Computed values

compound  symmetry  method  result
trigonal Ag2 Zn1  P$\bar{3}$m1  r2SCAN meta-GGA  interband ε2 (3 eV) 3.3; interband ε2 (5 eV) 3.7
rhombohedral Cu8 In3 Zn1  R3m  r2SCAN meta-GGA  nearest neighbours (Cu–Cu) 2.45 Å; nearest neighbours (Cu–In) 2.81 Å; nearest neighbours (Cu–Zn) 2.82 Å